First-principles data

## unsupported 6-cation-layer HfO₂ (100) slab cleaved from the antipolar Pbca phase, Miller indices refer to a 10.0 × 5.2 × 5.0 Å cell, 1 O per 26 Å² cell on each surface replaced by 2 F each
PBEsol on r2SCAN+rVV10 geometries results
remark: not checked against measurements; the bare film is only metastable
oxygen-to-fluorine substitution energy of the bare film per O replaced by 2 F (reactant HF, byproduct H₂O, negative if favorable): -2.425 eV

## cubic La₂O₃ in Ia-3, Cl interstitial
DD-RSH-CAM results
remark: the guest may have taken a host atom's site
closest chlorine–oxygen distance, charge state 0: 2.53 Å
closest chlorine–lanthanum distance, charge state -1: 2.62 Å

## otherwise hydrogen-covered silicon (110) face, band of the Si-Si stretch of SiH3 bonded to Si (mixed with the motion of the slab's own bonds; one mode per cell) at the reacting site after the step Si2H6(g) → SiH3* + SiH3* (at two bonded surface atoms (bare Si and bare Ge)), 1.3 nm² surface cell
rev-vdW-DF2 results
remark: the product may have lower forms
mean bond length ⟨r⟩ of the stretching bonds: 2.371 Å

## GaP in F-43m, interstitial Li at the core of the 30° Shockley partial dislocation with P core atoms, Burgers vector 1/6⟨112⟩, line along ⟨110⟩, glide plane (111), core structure: glide set, with its core atoms paired along the line, one defect per 15.4 Å of line
r²SCAN results
Li nearest-neighbour distance at the dislocation core (q = -1): 2.49 Å
Loewdin partial charge of the lithium atom at the dislocation core, for overall defect charge -1: 0.77 e
distance of the lowest-energy site from the dislocation core centre, charge state -1: 1.1 Å
percentage excess in Voronoi volume, in the pristine core, at its preferred site in charge state -1: 2.1 %

## fluorinated α-Al₂O₃(0001) (15.3 bridging F/nm²) after adsorption of 5.8 HF/nm², 1.37 nm² supercell
RPBE//r2SCAN+rVV10 results
remark: a rebuilt layer, which a real surface needn't reach
surface-modification-induced change in vacuum level relative to the electrostatic potential at the slab center: -0.89 eV

## Al(CH₃CH(CH₂)CH₃)Cl₂ adspecies on the Al-terminated (10-11) surface of Ni₂Al₃
rev-vdW-DF2 results
zero-point energy change on adsorption (ΔZPE): 0 eV
net atoms-in-molecules (AIM) charge of the adsorbate: -1.28 e
work-function difference between the surface with and without the adsorbate, one adsorbate per 1.21 nm²: 0.16 eV
highest harmonic vibrational frequency of the adsorbate: 3000 cm-1

## amorphous indium-gallium oxide (3:1 In:Ga), O atom (bonded to 3 In and 1 Ga; 3.08 Å from the defect) at an O vacancy holding two H (charge 0; as two H on metals; the missing O was bonded to 3 In and 1 Ga; nearest metals Ga at 2.1 Å, In at 2.2 Å, In at 2.2 Å, In at 2.3 Å and In at 3.6 Å)
r²SCAN results
remark: such values missed their lab check; a learned potential made the glass
¹⁷O quadrupolar coupling constant C_Q: 2.67 MHz
electric-field-gradient (EFG) asymmetry η: 0.52

## amorphous indium-zinc oxide (2:1 In:Zn), O atom (bonded to 4 In at 2.10 to 2.61 Å), defect-free, melt-quenched sample 8
r²SCAN results
remark: such values missed their lab check; a learned potential made the glass
¹⁷O quadrupolar coupling constant C_Q: -1.85 MHz
electric-field-gradient (EFG) asymmetry η: 0.52

## amorphous Ga-Zn oxide (Ga:Zn = 1:2), Zn atom (bonded to 4 O; 2.96 Å from the defect) at an O vacancy with one H 3.9 Å away (charge -1; as H on metal; the missing O was bonded to 1 Ga and 3 Zn; the metals nearest to the vacant site are Zn at 1.5 Å, Zn at 1.6 Å, Zn at 1.8 Å, Zn at 2.0 Å and Zn at 3.3 Å)
HSE06 on r2SCAN geometries results
remark: such values missed their lab check; a learned potential made the glass; metals trap two of the electrons, and in HSE06 such forms are almost never as stable as charge +1
QCC C_Q for Zn-67: 20.8 MHz

## regular Si-O bond near the interface of SiO₂ on the polar faces of Al₀.₂₅Ga₀.₇₅N, 1.4 Å into the amorphous SiO2 from interface 2, the N face, (000-1), of Al0.25Ga0.75N against SiO2, total charge 0, reaction: Si-O + H2 → Si-H + H-O
r²SCAN results
remark: one path at one site in one model; the bonds that change differ from those named; not checked against measurements
apparent activation energy relative to the separated neutral site and gas-phase H₂: 2.95 eV

## ZrB₂ in P6/mmm, Li-for-Zr substitution, chemical potentials bounded by the elemental phases or spontaneous vacancy formation, competing compounds not considered
optB86b-vdW on r2SCAN geometries results
remark: not checked against measurements; may not be converged with the cell's size
defect formation energy of dissolved Li, Zr-rich chemical potentials, bulk Li reference: 3.07 eV
defect formation energy of dissolved Li, B-rich chemical potentials, bulk Li reference: -0.09 eV

## reactant complex of the gas-phase silylation Cu(acac)2 + SiH2Cl2 → Cu(SiHCl2)(acac) + Hacac, doublet; Hacac: acetylacetone (enol), acac: acetylacetonate
PW6B95-D3(BJ)//ωB97X-D3(BJ) results
remark: not checked against measurements
enthalpy relative to the separated reactants at 298 K: -25.4 kJ mol⁻¹

## 6-cation-layer rutile (P42/mnm) GeO₂(100) slab in vacuum, 2×2 slab model with a 51 Å² cross section, 3 H₂O added to each of its two faces
PBEsol on r2SCAN+rVV10 geometries results
remark: the same calculation in r2SCAN+rVV10 missed its lab check
surface energy γ (mean of both faces, relative to the crystal and free H2O at 0 K): -0.1 J/m^2
total-energy change on adsorption per H₂O added to the pristine slab (negative if stabilizing): -1.152 eV

## non-crystalline Al₂O₃ layer over a non-crystalline InGaZn₄O₇ underlayer, Zn atom (bonded to 3 O at 1.86 to 1.91 Å; 3.0 Å from the defect's centre; 1.6 Å into the amorphous InGaZn4O7 from the interface) at an O vacancy with added S (charge +6; 0.9 Å into the amorphous Al2O3 from the interface) in a stack
HSE06 ΔSCF results
remark: atoms' shifts narrowly missed their lab check; one small model of the interface; includes a wider rearrangement of the stack; an unsure alignment; atoms move off their sites; the passivant doesn't stay bonded at the defect
Zn 2p CLS vs. mean BE inside defect-free a-InGaZn₄O₇: 1.72 eV

## wet-etch step in which aqueous HF₂⁻ and NH₄⁺ together break the Si-Ge bond of the SiGe model SiH(GeH₃)₂-GeH₃, explicit solvation by 3 extra waters, 1 molar etchant in preassociated form, associative channel
LC-ωPBE-D3(BJ)/SMD//B3LYP-D4 results
remark: this method missed its lab check; ωB97M-V's barriers for Ge and SiGe are far above those from measured etch rates
maximum Gibbs energy rise from the reactants or any minimum to a later transition state at 25 °C: 117.3 kJ mol⁻¹
per-bond log10 TST rate (rate in s⁻¹) for 1 M preassociated etchant at T = 25 °C: -7.7

## protonolysis channel of the gas-phase Co(CH₂CHCH₂)(CO)₃ + (CH₃)₂NNH₂ reaction leading to Co(CH₃N(CH₃)NH)(CO)₃ + CH₃CHCH₂
r2SCAN-D4//ωB97X-D3(BJ) results
remark: the same calculation in ωB97M-V missed its lab check on transition metals' reaction enthalpies
enthalpy change from reactants to products at 298 K: 15.1 kJ mol⁻¹

## hydroxylated monoclinic ZrO₂ (-111) facet with 4.5 μ-OH groups per nm², surface O atom (bonded to 3 Zr, and to Hf of the adsorbate; 1.1 Å below the adsorbate-free surface's top heavy atom; one of 2 alike) beside the adsorbed product of the step O-H* + O-Hf(NMe2)3* → (O)2Hf(NMe2)2* + HNMe2 (earlier: Hf(NMe2)4 binds at O-H and loses NMe2 as HNMe2), coverage 0.75 × 10¹⁴ cm⁻²
HSE06 ΔSCF on r2SCAN+rVV10 geometries results
remark: its lab check passed, but had no case like this; the product may have lower forms
O 1s binding energy (referenced to the vacuum level of the adsorbate-free surface, calibrated to one measured line): 534.26 eV
ΔBE(O 1s) vs. the substrate peak: -0.37 eV

## a shorted capacitor of polar (Pca21) Hf0.5Zr0.5O2 (001) between Mo(110) electrodes, 8 cation planes thick, ordered alloy, bcc Mo strained to fit the film, abrupt single-domain model, polarization counted from cubic fluorite, with V in place of all the outermost cations and 1/2 O added for each outermost cation at its top interface, polarized away from the top interface, planes counted from the interface that the polarization points away from
r2SCAN+rVV10 results
remark: not checked against measurements
out-of-plane component of the cation–anion relative polar displacement for cation layer 7: 0.26 Å

## interstitial diffusion of H along the (10-12) twin boundary of WC-type TaN
RPBE results
remark: not checked against measurements
migration barrier Em, [1-210] direction: 0.57 eV
migration barrier Em, [10-1-1] direction: 2.29 eV
minimum migration barrier over directions, relative to the bulk value: -1.33 eV
migration barrier in the easiest direction minus the bulk's, plus the segregation energy: -2.54 eV

## 4H-SiC in P63mc, Be on Si's site next to Ti on Si's site, 4H polytype, charge 0, spin 1, on the hexagonal site of Si and the quasi-cubic site of Si, about Cs symmetry, nucleus: C with 4 Si at 1.89 to 1.90 Å, 3.01 Å from the atom with the most spin, mean of 2 alike
HSE06 results
principal ¹³C hyperfine coupling constant of smallest magnitude: 0.52 MHz
middle principal component of the carbon-13 HFC tensor (ordered by magnitude): 0.79 MHz
¹³C hyperfine principal value Azz (largest in magnitude): 12.2 MHz
core spin-polarisation contribution to the ¹³C Fermi contact term: -4.38 MHz

## near-interface V_O–F defect in the Al₂O₃/GaN(0001) stack, 1.1 Å from the N-face GaN (000-1) interface (interface 2) into the amorphous Al₂O₃
HSE06 results
remark: one site in one model; shallow levels aren't counted
q (E_VBM ≤ EF ≤ E_CBM, GaN): 1 e

## reaction Rh(Me-amd)(CO)2* → Rh(Me-amd)(CO)* + CO* on Rh(111) precovered with 10.2 H per nm², 1.57 nm² cell, Me-amd: N,N'-dimethylacetamidinate
RPBE//rev-vdW-DF2 results
remark: a ligand is bound by another atom than usual
ETS − EIS, with the adsorbed reactant as initial state: 0.13 eV

## Rh2Si in Pnma, Co2Si-type structure, axes b < a < c, in tension along [001], other stresses relaxed
r²SCAN results
remark: not checked against measurements
engineering strain at the peak of the tensile stress–strain curve: 20 %

## O vacancy with 2 H atoms added near the interface between HfO₂ and Si(001), 6.5 Å into the amorphous HfO₂ from interface 1, the upper (001) face of silicon against HfO₂
r²SCAN results
remark: one site in one model; shallow levels aren't counted
charge state of lowest formation energy with EF at the silicon valence band edge: 2 e
stable defect charge at the n-type limit of the Si gap (EF = E_CBM): 0.00 e

## amorphous indium-gallium oxide (2:1 In:Ga), O atom (bonded to 2 In and 2 Ga at 1.99 to 2.48 Å), defect-free, melt-quenched sample 8
r²SCAN results
remark: such values missed their lab check; a learned potential made the glass
¹⁷O quadrupolar coupling constant C_Q: 2.37 MHz
electric-field-gradient (EFG) asymmetry η: 0.46

## GaN, complex formed by a Li-for-Ga substitution and a Sc-for-Ga substitution, charge -2, atom: Li with 4 N at 2.01 to 2.05 Å, part of the defect
r2SCAN ΔSCF results
remark: such values missed their lab check, which had only other elements
Li 1s binding energy minus that of lithium substituting for gallium in charge state -2: 0.07 eV
initial-state contribution to the Li 1s core-level shift relative to substitutional Li on the Ga site in charge state -2: 0.09 eV
final-state screening term in ΔEB(Li 1s) relative to Li_Ga(q = -2): -0.02 eV

## borosilicate glass with an atomic ratio B:Si = 4:15 (modeled as Si₃₀B₈O₇₂), reaction B-O + H2 → B-H + H-O of one molecule with one B-O bond, for one 1.37 Å B–O bond chosen for a low-energy transition state, attacked B bonded to 3 O, leaving O bonded to 1 B and 1 Si with a bond angle of 124°
r2SCAN+rVV10 results
remark: barely checked against measurements; the glass is a bond-switching model; probably about 0.2 eV too low, to judge by coupled cluster on molecules
energy of the transition state with respect to the separated reactants (free molecule and glass): 1.79 eV
energy barrier relative to the most stable pre-reaction complex at the bond: 1.86 eV

## (0001) surface of β-Si₃N₄ covered with NH₂ (6.0 nm⁻²) and NH (6.0 nm⁻²), reaction N-SiH2Me* + NH3 → N-SiHMe(NH2)* + H2 (co-reactant's ligand exchange; following N-H* + SiH3Me → N-SiH2Me* + H2; the grafted Si is bonded to one NH of the surface), cell area 1.50 nm²
transition-state theory on HSE06-D3(BJ)//r2SCAN+rVV10 with a ωB97M-V cluster correction results
remark: r2SCAN+rVV10 missed its lab check on barriers
log10 reaction rate (s⁻¹ per free site, from the gas, 1 Torr, 100 °C): -17.7
log10 reaction rate (s⁻¹ per free site, from the gas, 1 Torr, 200 °C): -13.6
log10 reaction rate (s⁻¹ per free site, from the gas, 1 Torr, 300 °C): -11.0
log10 reaction rate (s⁻¹ per free site, from the gas, 1 Torr, 400 °C): -9.1
decadic logarithm of the unimolecular rate constant (s⁻¹) for reaction of the adsorbed complex at 100 °C: -10.6
decadic logarithm of the unimolecular rate constant (s⁻¹) for reaction of the adsorbed complex at 200 °C: -5.9

## amorphous Si2N2O with 1.7 NH2, 3.4 OH and 3.4 NH per nm², etch step (*NH)(*O)SiF2 + HF(g) + NH3(g) → (*NH)SiF3 + *OH + NH3(g) (HF breaking the Si-O back bond, with NH3 as the proton's relay; once the site has reacted with 1 HF), at the Si that starts bonded to F at 1.58, F at 1.60, O at 1.62 and N at 1.68 Å, whose 1.62 Å bond breaks, 1.18 nm² cell
r2SCAN+rVV10 results
remark: not checked against measurements; one patch of a glass that a learned potential made; one site of one small amorphous model; the surface is metastable, as it has a lower form
E(separated products) − E(separated reactants) at the best site found: -0.74 eV

## SiH(CH₃)₃ on Cl/Ru(0001) at an Cl precoverage of 5.9 atoms/nm², supercell area of 1.02 nm²
rev-vdW-DF2 results
net atoms-in-molecules (AIM) charge of the adsorbate: 0.15 e
Δφ on adsorption: -0.72 eV
highest harmonic vibrational frequency of the adsorbate: 3052 cm-1

## tetragonal PbTiO₃, vanadium-for-Pb substitution
HSE06 results
remark: this method missed its lab check
highest stable defect charge state: 3 e
lower end of the stable charge-state range: -1 e

## antipolar orthorhombic (Pbca) ZrO2 with Ba on 6.25% of the cation sites and compensating vacancies on 3.12% of the O sites, clamped to the polar phase's (001) plane at 0% biaxial strain, in its own lowest orientation, one quasi-random Zr30Ba2O62 cell
LDA results
remark: not checked against measurements
ΔE vs. polar Pca21 film: -19.3 meV per formula unit